Calculated properties

reaction NiCp(NO)* → Ni(Cp)* + NO* on Ni(111) by r2SCAN+rVV10//rev-vdW-DF2 (remark: this method puts whole depositions too far uphill) -> energy of reaction with all species adsorbed separately -0.06 eV
amorphous SiO2 with 4.1 OH per nm², band of the Hf-N stretch of N bonded to two C and Hf (mixed with the skeletal bend at N bonded to two C and Hf; the lower in wavenumber of 2 such; one mode per cell) at the reacting site before the step O-H* + O-Hf(C5H5)(NMe2)2* → (O)2Hf(C5H5)(NMe2)* + HNMe2 (earlier: HfCp(NMe2)3 binds at O-H and loses NMe2 as HNMe2), 1.5 nm² cell by rev-vdW-DF2 (remark: one small patch, and a learned potential made the glass) -> mean internuclear distance r of the bonds taking part in the stretch 2.095 Å